Simulation summary

Experimentally, Ti (P63/mmc) has a work function of 4.33 eV (clean surface in vacuum). DFT (r2SCAN) gives a (100)-oriented surface of titanium (space group Pm-3n) a work function φ of 3.8 eV. DFT (r2SCAN) gives Ta3Pd2 (space group I4/mmm) an atomic volume of 17 Å³/atom. In the lab, Sb2Se3 (Pnma) shows a cohesive energy of 2.82 eV per atom (heats of formation). In the lab, Sb2Se3 (orthorhombic, Pnma) shows a density of 5.81 g/cm³. r2SCAN+rVV10 gives rhombohedral antimony selenide a density ρ of 5.87 g cm⁻³, a ΔE vs. competing phases of 17 meV per atom and an energy of cohesion of 3.01 eV per atom. r2SCAN+rVV10 gives K2CaSe2O6 (space group R-3m) an incompressibility of 48 GPa. DFT (r2SCAN) predicts that Ti6O (space group P-31c) has an incompressibility of 141 GPa. r2SCAN+rVV10 predicts that a (110)-oriented surface of ZnRb2GeTe4 (space group I-42m) (remark: about 2.6 eV more on a face of like energy) has a semilocal electron affinity χ = E_vac − EC of 2.32 eV and a VBM depth below vacuum (semi-local functional) of 2.99 eV. DFT (r2SCAN) gives a (101)-oriented surface of Sn6PdSr2 (space group Cmce) a work function φ of 3.4 eV. DFT (r2SCAN) gives Pd7Co3 (space group C2/m) an atomic volume of 14 Å³/atom.